DFT results

r2SCAN meta-GGA run on monoclinic ordered Mg₄PdAg₂Sn₀.₅Si₀.₅ (C2/m, no. 12) (remark: doubtful: it includes the strain energy of another functional's geometry) finished: ΔE_mix vs. R3̄m Mg₄PdAg₂Sn and R3̄m Mg₄PdAg₂Si = 0.893 meV/atom